Ca2Sb2O7 (calcium pyroantimonate) (Imma, No. 74), at T = 300 K; r2SCAN; frequency below which heat is carried (50%): 69 cm-1; frequency below which heat is carried (90%): 349 cm-1
B2Li2Na2O5 (Cmcm, No. 63), at T = 300 K; r2SCAN; frequency below which heat is carried (50%): 124 cm-1; frequency below which heat is carried (90%): 291 cm-1
MnGaAlSe4 (I-4), at 300 K; r2SCAN+rVV10; frequency below which heat is carried (50%): 38 cm-1; frequency below which heat is carried (90%): 84 cm-1
PtAlCrO6 (P42nm), at 600 K; r2SCAN; frequency below which heat is carried (50%): 86 cm-1; frequency below which heat is carried (90%): 173 cm-1
TlTbTe2 (R-3m), at 300 K; r2SCAN+rVV10; frequency below which heat is carried (50%): 28 cm-1; frequency below which heat is carried (90%): 103 cm-1
PrScO3 (Pnma), at 300 K; r2SCAN; frequency below which heat is carried (50%): 57 cm-1; frequency below which heat is carried (90%): 230 cm-1
O6PbTi2 (C2/m, No. 12), at T = 600 K; r2SCAN; frequency below which heat is carried (50%): 72 cm-1; frequency below which heat is carried (90%): 449 cm-1
MnSc2O4 (Fd-3m), at 600 K; r2SCAN+U; frequency below which heat is carried (50%): 71 cm-1; frequency below which heat is carried (90%): 219 cm-1
MgN2Zn2 (P-3m1, No. 164), at T = 300 K; r2SCAN; frequency below which heat is carried (50%): 81 cm-1; frequency below which heat is carried (90%): 271 cm-1
Cu2NiO4 (C2/c, No. 15), at T = 600 K; r2SCAN+U; frequency below which heat is carried (50%): 72 cm-1; frequency below which heat is carried (90%): 228 cm-1
FeO6PdPt2 (Cmmm, No. 65), at T = 600 K; r2SCAN+U; frequency below which heat is carried (50%): 83 cm-1; frequency below which heat is carried (90%): 211 cm-1
BaAlGeF (P4/nmm), at 300 K; r2SCAN; frequency below which heat is carried (50%): 62 cm-1; frequency below which heat is carried (90%): 223 cm-1
ordered BaTe0.25S0.75 (Cmmm, No. 65), at T = 600 K; r2SCAN+rVV10; frequency below which heat is carried (50%): 31 cm-1; frequency below which heat is carried (90%): 84 cm-1
MgSb4Te7 (P-3m1, No. 164), at T = 300 K; r2SCAN+rVV10; frequency below which heat is carried (50%): 36 cm-1; frequency below which heat is carried (90%): 95 cm-1
ZnGeSe2 (P3m1), at 300 K; r2SCAN+rVV10; frequency below which heat is carried (50%): 41 cm-1; frequency below which heat is carried (90%): 86 cm-1
H9KNaRe (Pnma, No. 62), at T = 300 K; r2SCAN; frequency below which heat is carried (50%): 38 cm-1; frequency below which heat is carried (90%): 71 cm-1
Ba3SSe2 (Immm, No. 71), at T = 600 K; r2SCAN+rVV10; frequency below which heat is carried (50%): 44 cm-1; frequency below which heat is carried (90%): 88 cm-1
Ti8GeSi7 (P-1), at 600 K; r2SCAN; frequency below which heat is carried (50%): 88 cm-1; frequency below which heat is carried (90%): 204 cm-1
BCCl2NSr3 (Pnma, No. 62), at T = 600 K; r2SCAN; frequency below which heat is carried (50%): 69 cm-1; frequency below which heat is carried (90%): 223 cm-1
γ′-Ni3Al (Pm-3m), at 300 K; r2SCAN; frequency below which heat is carried (50%): 122 cm-1; frequency below which heat is carried (90%): 221 cm-1
Hf2TiPt4Sb4 (I-42m), at 300 K; r2SCAN; frequency below which heat is carried (50%): 42 cm-1; frequency below which heat is carried (90%): 91 cm-1
BiCu3Se4 (Pmn21, No. 31), at T = 300 K; r2SCAN; frequency below which heat is carried (50%): 30 cm-1; frequency below which heat is carried (90%): 99 cm-1
SnTaO3 (C2), at 300 K; r2SCAN; frequency below which heat is carried (50%): 47 cm-1; frequency below which heat is carried (90%): 189 cm-1
β-titanium tribromide (P63/mcm, No. 193), at T = 600 K; r2SCAN+U+rVV10; frequency below which heat is carried (50%): 57 cm-1; frequency below which heat is carried (90%): 221 cm-1
BeCd4Se5 (I-4, No. 82), at T = 300 K; r2SCAN+rVV10; frequency below which heat is carried (50%): 23 cm-1; frequency below which heat is carried (90%): 51 cm-1
Hf5Si3 (P63/mcm, No. 193), at T = 300 K; r2SCAN; frequency below which heat is carried (50%): 67 cm-1; frequency below which heat is carried (90%): 170 cm-1
alpha-O4TeV, at T = 600 K; r2SCAN+U; frequency below which heat is carried (50%): 57 cm-1; frequency below which heat is carried (90%): 200 cm-1
NiAlCrO4 (P41), at 600 K; r2SCAN+U; frequency below which heat is carried (50%): 93 cm-1; frequency below which heat is carried (90%): 294 cm-1
BaGa4O7 (Pmn21, No. 31), at T = 300 K; r2SCAN; frequency below which heat is carried (50%): 53 cm-1; frequency below which heat is carried (90%): 294 cm-1
B2BiO6Sc (R-3, No. 148), at T = 300 K; r2SCAN; frequency below which heat is carried (50%): 62 cm-1; frequency below which heat is carried (90%): 254 cm-1
CuRhS4Sn (Imma, No. 74), at T = 300 K; r2SCAN; frequency below which heat is carried (50%): 45 cm-1; frequency below which heat is carried (90%): 119 cm-1
SmCrO3 (samarium chromite) (Pnma, No. 62), at T = 300 K; r2SCAN+U; frequency below which heat is carried (50%): 63 cm-1; frequency below which heat is carried (90%): 223 cm-1